Computed values

MnCo$_3$Fe$_2$Ni$_2$ (P$\bar{4}$m2, no. 115) by PET-OMat-S (machine-learned potential) (remark: not the ground state) -> G$_{VRH}$ 53.06 GPa, Hill Young's modulus E$_H$ 141.3 GPa, second-order elastic constant C$_{11}$ 177.2 GPa, second-order elastic constant C$_{12}$ 155.1 GPa, second-order elastic constant C$_{13}$ 112.5 GPa, second-order elastic constant C$_{33}$ 161.0 GPa